First-principles data

Compound & Space group & Case & Functional & Remark & Result & experiment \\
\hline
RhZr₂ & I4/mcm & biaxially strained by -1.5% in the (001) plane & PBEsol+SOC & - & density of states within about 0.2 eV of the Fermi level 1.270 states/eV per atom & - \\
Mn₂As (dimanganese arsenide) & P4/nmm & - & LAK & - & density of states within about 0.4 eV of the Fermi level 0.660 states/eV per atom; largest spin moment on one atom 3.331 μB & Mn2As (Cu2Sb (C38) type, P4/nmm): ordered moment 3.7 μB (for Mn, 298 K, A site, neutron diffraction) \\
ordered Zn₀.₇₅Hg₀.₂₅S₀.₂₅Te₀.₇₅ & Pmm2 & - & GGA-PBE & doubtful: it includes the strain energy of another functional's geometry & formation energy -0.41 eV per atom & - \\
spinel zinc indate & Fd-3m & uniaxial strain ε = +1% along [111] & GGA-PBE & - & energy relative to the unstrained cell 0.667 meV/atom; uniaxial stress, positive in tension 1.760 GPa & - \\
cubic thallium iodide & Pm-3m & - & GGA-PBE & - & hole mass (harmonic mean over directions) 0.596 m_e & - \\
Hf3Zr2C5 & C2/m & - & PET-OMat-S (machine-learned potential) & - & volume 12.7 Å³ per atom & - \\
ordered Mg₀.₅Zn₀.₅Te & P3m1 & biaxially strained by +0.8% in the (0001) plane & GGA-PBEsol & - & strain normal to the (0001) plane -0.554 % & - \\
CdInAlO4 & R3m & -2% uniaxial strain along [0001] & PBE+D3 & - & calculated smallest direct gap 1.149 eV & - \\